DFT results

compound	case	theory	remark	result
CH3CH(CH3)NCHCH on Al-terminated Ni2Al3(10-11)	-	optB88-vdW//rev-vdW-DF2	the same calculation in rev-vdW-DF2 missed its lab check	formation energy (against CH4(g), NH3(g) and H2(g)) 2.55 eV
HCO on acac-precovered Ru(10-15) (1.8 acac/nm²)	1.69 nm² cell, acac: acetylacetonate	r2SCAN+rVV10//rev-vdW-DF2	the same calculation in rev-vdW-DF2 missed its lab check on clean surfaces	formation energy (against CH4(g), H2O(g) and H2(g)) 0.59 eV
CF2C(O)CHC(CF)O adsorbed on Al/Cu-terminated η2-CuAl(001) (axes b < c < a)	-	RPBE//rev-vdW-DF2	the same calculation in rev-vdW-DF2 missed its lab check	formation energy (against H2O(g), CH4(g), HF(g) and H2(g)) 10.06 eV
AlCl3F on the Al-terminated (110) surface of D0₂₃ ZrAl3	-	rev-vdW-DF2	this method missed its lab check; some starts fell apart, so it may be short-lived	formation energy (against Al(s), HCl(g), HF(g) and H2(g)) -6.93 eV